anatase TiO2 with 2 Y for Ti and 2 interstitial Li in 8 formula units, lowest arrangement found, stress-free, space group P-1 | r2SCAN+rVV10 (remark: not checked against measurements; the anatase cell is partly reconstructed) | ⟨Ti–X⟩ bond length: 1.916 Å | effective co-ordination number of titanium: 5.2 | ⟨Y–X⟩ bond length: 2.328 Å | effective co-ordination number of yttrium: 6.7 | ⟨Li–X⟩ bond length: 1.912 Å | effective co-ordination number of lithium: 5
Ba-substituted TiO2 in the brookite phase (1 Ba replacing Ti, 1 O vacancy, 8-f.u. cell), lowest-energy configuration found, zero stress, space group P1 | r2SCAN+rVV10 (remark: not checked against measurements; the brookite cell is probably only metastable; the brookite cell is partly reconstructed; the brookite cell's phonons weren't tested) | ⟨Ti–X⟩ bond length: 1.911 Å | effective co-ordination number of titanium: 5 | ⟨Ba–X⟩ bond length: 2.641 Å | effective co-ordination number of barium: 7
rutile TiO2, (001) epilayer with 0% biaxial strain, sp. gr. P42/mnm | r2SCAN+rVV10 (remark: not checked against measurements) | ⟨Ti–X⟩ bond length: 1.954 Å | smallest nearest-neighbor distance around Ti: 1.945 Å | effective co-ordination number of titanium: 6 | maximum displacement d_max of Ti from its ideal site: 0.00 Å | maximum displacement d_max of O from its ideal site: 0.00 Å
anatase TiO2 with 1 Y for Ti and 1 Cl for O in 16 formula units, lowest arrangement found, stress-free, space group Pm | r2SCAN+rVV10 (remark: not checked against measurements) | ⟨Ti–X⟩ bond length: 1.944 Å | smallest nearest-neighbor distance around Ti: 1.809 Å | effective co-ordination number of titanium: 5.6 | maximum displacement d_max of Ti from its ideal site: 0.26 Å | ⟨Y–X⟩ bond length: 2.187 Å | smallest nearest-neighbor distance around Y: 2.116 Å
α-PbO2-type TiO2 supercell (8 formula units) containing 2 La_Ti and 2 F_O substitutional defects, most stable configuration found, cell and ions fully relaxed, P-1 symmetry | r2SCAN+rVV10 (remark: not checked against measurements; the α-PbO2-type cell is partly reconstructed; the α-PbO2-type cell's phonons weren't tested) | ⟨Ti–X⟩ bond length: 1.929 Å | effective co-ordination number of titanium: 5.2 | ⟨La–X⟩ bond length: 2.455 Å | effective co-ordination number of lanthanum: 7.5
anatase TiO2 with 1 Ga for Ti and 1 interstitial H in 16 formula units, lowest arrangement found, stress-free, space group P1 | r2SCAN+rVV10 (remark: not checked against measurements) | ⟨Ti–X⟩ bond length: 1.945 Å | effective co-ordination number of titanium: 5.9 | ⟨Ga–X⟩ bond length: 1.959 Å | effective co-ordination number of gallium: 5.9 | ⟨H–X⟩ bond length: 0.977 Å | effective co-ordination number of hydrogen: 1
rutile TiO2, (100) film clamped to the lattice of IrO2, space group Pnn2 | r2SCAN+rVV10 (remark: not checked against measurements) | ⟨Ti–X⟩ bond length: 1.931 Å | smallest nearest-neighbor distance around Ti: 1.859 Å | effective co-ordination number of titanium: 5.1 | maximum displacement d_max of Ti from its ideal site: 0.21 Å | maximum displacement d_max of O from its ideal site: 0.02 Å
periodic (001) heterostructure of rutile-structured TiO2 and SnO2, 3 and 1 cation planes in turn, stress-free, space group Imma | r2SCAN+rVV10 (remark: not checked against measurements) | ⟨Ti–X⟩ bond length: 1.952 Å | smallest nearest-neighbor distance around Ti: 1.860 Å | effective co-ordination number of titanium: 5.8 | maximum displacement d_max of Ti from its ideal site: 0.16 Å | ⟨Sn–X⟩ bond length: 2.051 Å | smallest nearest-neighbor distance around Sn: 2.050 Å
brookite TiO2 with 1 Si for Ti in 16 formula units, stress-free, space group P1 | r2SCAN+rVV10 (remark: not checked against measurements; the brookite cell's phonons weren't tested) | ⟨Ti–X⟩ bond length: 1.941 Å | effective co-ordination number of titanium: 5.8 | ⟨Si–X⟩ bond length: 1.803 Å | effective co-ordination number of silicon: 6
anatase TiO2 with 1 Ca for Ti and 2 F for O in 16 formula units, lowest arrangement found, stress-free, space group P-4m2 | r2SCAN+rVV10 (remark: not checked against measurements) | ⟨Ti–X⟩ bond length: 1.935 Å | effective co-ordination number of titanium: 5.8 | ⟨Ca–X⟩ bond length: 2.290 Å | effective co-ordination number of calcium: 6
TiO2:Ca (rutile, 1 Ca_Ti + 1 V_O in 8 f.u.), lowest in energy of the arrangements tried, relaxed to σij = 0, Cm space group | r2SCAN+rVV10 (remark: not checked against measurements) | ⟨Ti–X⟩ bond length: 1.905 Å | smallest nearest-neighbor distance around Ti: 1.718 Å | effective co-ordination number of titanium: 5 | maximum displacement d_max of Ti from its ideal site: 0.44 Å | ⟨Ca–X⟩ bond length: 2.279 Å | smallest nearest-neighbor distance around Ca: 2.227 Å
periodic (001) heterostructure of rutile-structured TiO2 and SnO2, P-421m symmetry, alternating blocks of 2 and 2 cation planes, mechanically free | r2SCAN+rVV10 (remark: not checked against measurements) | ⟨Ti–X⟩ bond length: 1.964 Å | smallest nearest-neighbor distance around Ti: 1.935 Å | effective co-ordination number of titanium: 6 | maximum displacement d_max of Ti from its ideal site: 0.05 Å | ⟨Sn–X⟩ bond length: 2.056 Å | smallest nearest-neighbor distance around Sn: 2.035 Å
anatase cell of 8 TiO2 units with 2 La and 1 W occupying Ti positions, lowest-energy configuration found, zero stress, space group P1 | r2SCAN+rVV10 (remark: not checked against measurements; the anatase cell is probably only metastable; the anatase cell is partly reconstructed) | ⟨Ti–X⟩ bond length: 1.923 Å | smallest nearest-neighbor distance around Ti: 1.791 Å | effective co-ordination number of titanium: 5.2 | maximum displacement d_max of Ti from its ideal site: 0.86 Å | ⟨La–X⟩ bond length: 2.426 Å | smallest nearest-neighbor distance around La: 2.288 Å
anatase TiO2 co-doped with 1 Ga substituting for Ti and 1 interstitial H per 8 formula units, lowest-energy configuration found, zero stress, space group P1 | r2SCAN+rVV10 (remark: not checked against measurements) | ⟨Ti–X⟩ bond length: 1.944 Å | smallest nearest-neighbor distance around Ti: 1.849 Å | effective co-ordination number of titanium: 5.9 | maximum displacement d_max of Ti from its ideal site: 0.12 Å | ⟨Ga–X⟩ bond length: 1.966 Å | smallest nearest-neighbor distance around Ga: 1.919 Å
α-PbO2-type TiO2 supercell (12 formula units) containing 1 Pb on the Ti sublattice and 1 oxygen vacancy, lowest-energy configuration found, zero stress, space group P1 | r2SCAN+rVV10 (remark: not checked against measurements; the α-PbO2-type cell is partly reconstructed; the α-PbO2-type cell's phonons weren't tested) | ⟨Ti–X⟩ bond length: 1.932 Å | effective co-ordination number of titanium: 5.3 | ⟨Pb–X⟩ bond length: 2.346 Å | effective co-ordination number of lead: 4.9
α-PbO2-type TiO2 supercell (8 formula units) containing 2 Ce on the Ti sublattice, one quasi-random cell, stress-free, space group Pc | r2SCAN+rVV10 (remark: not checked against measurements; the α-PbO2-type cell is partly reconstructed; the α-PbO2-type cell's phonons weren't tested) | ⟨Ti–X⟩ bond length: 1.928 Å | effective co-ordination number of titanium: 5.1 | ⟨Ce–X⟩ bond length: 2.248 Å | effective co-ordination number of cerium: 6.1